Calculated properties

PET-OMat-S (machine-learned potential) run on Li₂CdSiTe₄ [I4̄2m, no. 121], -0.75% uniaxial strain parallel to [001] finished: average volume per atom = 31.0 Å3/atom
r2SCAN run on K2Fe2AlGaH12 [C2] finished: average volume per atom = 10.4 Å3/atom
TM run on W, -0.5% uniaxial strain parallel to [110] finished: average DOS within approximately ±0.2 eV of the Fermi level = 0.421 states/eV per atom, Fermi-surface average of v_F = 8.022 10⁵ m/s, strain energy = 0.627 meV/atom, stress along the uniaxial loading direction (positive for tension) = -2.355 GPa
SevenNet-0 (machine-learned potential) run on Ba₃Nb₂SnO₉ [P3̄m1, no. 164], -1% (101̄0) biaxial strain finished: average volume per atom = 14.5 Å3/atom
PET-MAD-S 1.6 (machine-learned potential) run on W2Ru4IrPt [C2], C2 order finished: K_0 = 271 GPa
r2SCAN run on Zr₂AuNiCu₂In₂ [P4̄m2, no. 115] finished: a = 4.525 Å, c-axis lattice parameter = 6.591 Å, ρ_calc = 9.779 g/cc, average nearest-neighbour interatomic distance = 2.772 Å
AM05 run on cubic Laves phase LaAl₂ finished: average DOS within approximately ±0.2 eV of the Fermi level = 0.638 states/eV per atom
r2SCAN run on Rh₄Ni₃ [Cm, no. 8] finished: magnetization M = 0.59 μB per atom
PBEsol run on LaAlH₆ [R3̄m, no. 166] finished: K_0 = 62 GPa
SG4 run on InGa₃Sb₂As₂ [P3m1, no. 156], +1.2% uniaxial strain parallel to [11̄00] finished: average volume per atom = 27.0 Å3/atom
HSE06 run on MnTiF₆ [Fm3̄m, no. 225], -1.5% (111) biaxial strain finished: calculated electronic band gap = 3.54 eV
PBEsol run on NbV₃Ge₈ [Immm, no. 71] finished: average volume per atom = 14.8 Å3/atom
PBEsol run on Co3Sn2S2 [R-3m] finished: a = 5.290 Å, c-axis lattice parameter = 12.98 Å, ρ_calc = 7.574 g/cc, average nearest-neighbour interatomic distance = 2.282 Å, min. Sn–1NN distance = 2.645 Å, maximum first-shell Sn–neighbour separation r_max = 2.833 Å [observed: a = 5.361, c = 13.136 Å (rhombohedral, 123 K), density = 7.23 g/cm³ (rhombohedral, calculated from lattice parameters)]
HSE06+D3 run on ordered ZrSe₁.₅Te₀.₅ [C2/m, no. 12], under uniaxial strain of +1.5% in the [010] direction, other dimensions fixed finished: calculated minimum direct energy gap = 0.747 eV, strain energy = 2.393 meV/atom, stress along the uniaxial loading direction (positive for tension) = 1.524 GPa
r²SCAN+D3(BJ) run on CH₈N₄O₄S [P1̄, no. 2] (remark: doubtful) finished: CBM effective mass = 5.60 mₑ
PBEsol run on NiVO4 [Imma], +2.4% biaxial strain in the (001) plane, other dimensions held finished: magnetization M = 0.05 μB per atom
PET-OMAD-S (machine-learned potential) run on Nb₆V [R3̄, no. 148] finished: minimum optical phonon frequency ω_min at the Γ point (imaginary modes negative) = 97.21 cm-1
PET-MAD-S 1.6 (machine-learned potential) run on PbHgS2 [I-42d] finished: formation energy per atom = -0.33 eV per atom
PBEsol run on USbBi [P4/nmm, no. 129], +2.4% (001) biaxial strain finished: average volume per atom = 28.2 Å3/atom
PET-OMat-S+D3(BJ) (machine-learned potential) run on MgGeN₂ [R3̄m, no. 166], +1% uniaxial strain parallel to [11̄00] finished: strain energy = 1.119 meV/atom, stress along the uniaxial loading direction (positive for tension) = 3.769 GPa
r2SCAN run on Co₃Pd₂Si₅ [C2/m, no. 12] finished: ρ_calc = 6.988 g/cc, average nearest-neighbour interatomic distance = 2.305 Å, a = 11.71 Å, b-axis length = 3.612 Å, c-axis lattice parameter = 6.039 Å, β angle of the conventional unit cell = 99.46 deg
r2SCAN run on Co2Pt2NiAl5 [Amm2], -1.2% uniaxial strain along [010] finished: average DOS within approximately ±0.2 eV of the Fermi level = 0.369 states/eV per atom, DOS spin polarization near E_F = -7.89 %
MN12-SX run on VPt [P4/mmm, no. 123] finished: average DOS within approximately ±0.2 eV of the Fermi level = 0.392 states/eV per atom, Fermi-surface average of v_F = 7.833 10⁵ m/s
r²SCANh run on CdHgZn₂Te₄ [Pm, no. 6], (001) plane strained biaxially by +2.4%, remaining dimensions unchanged finished: calculated minimum direct energy gap = 1.073 eV
rev-vdW-DF2 run on HfZrO4 [P-4m2], +1.2% biaxial strain in the (001) plane finished: calculated minimum direct energy gap = 4.188 eV
r2SCAN run on Mg3Au4Ga [P4/mmm] finished: minimum optical phonon frequency ω_min at the Γ point (imaginary modes negative) = 20.13 cm-1
LDA run on Li₃BiTe₄ [I4/mmm, no. 139] (remark: doubtful: it includes the strain energy of another functional's geometry) finished: formation energy per atom = -0.48 eV per atom
r2SCAN run on Ni5GaP [P4/mmm] finished: ρ_calc = 8.310 g/cc, average nearest-neighbour interatomic distance = 2.301 Å, a = 3.576 Å, c-axis lattice parameter = 6.159 Å, average distance from the Ga site to its 12 nearest neighbors = 2.522 Å
TPSS run on CdHgSSe [P3m1, no. 156], (0001) plane strained biaxially by -2.4%, remaining dimensions unchanged finished: strain energy = 11.76 meV/atom, average in-plane normal stress (+ tensile, − compressive) = -2.859 GPa
SevenNet-l3i5 (machine-learned potential) run on W5Ir [Cmmm] (remark: without LO-TO splitting) finished: highest-frequency Γ mode without LO–TO splitting = 200 cm-1
LDA run on In2AlAs2Sb [P-3m1], -0.5% biaxial strain in the (0001) plane finished: average DOS within approximately ±0.2 eV of the Fermi level = 0.468 states/eV per atom
PBEsol+DMFT run on VFeCoSi [P4222] finished: largest local d moment surviving at long times in the paramagnet = 0.435 Bohr magnetons, largest instantaneous d-shell moment m_inst = 1.858 Bohr magnetons, quasiparticle mass enhancement = 1.636